DFT results

When Ir in place of one Rh atom 4.5 Å below the stepped Rh(211) surface is calculated with rev-vdW-DF2, the height of Ir above the clean surface's top atoms is -4.54 Å, the displacement of Ir from the lattice site is 0.00 Å, the distance from Ir to the nearest Rh is 2.68 Å, the Bader charge of Ir is -0.12 e and the largest displacement of a host atom is 0.01 Å.
We ran rev-vdW-DF2 on Ir in place of one Si atom 4.4 Å below the Co/Si-terminated CoSi(100) surface and found that its height of Ir above the clean surface's top atoms is -4.32 Å, its displacement of Ir from the lattice site is 0.13 Å, its distance from Ir to the nearest Co is 2.52 Å, its distance from Ir to the nearest Si is 2.57 Å, its Bader charge of Ir is -0.77 e and its largest displacement of a host atom is 0.34 Å.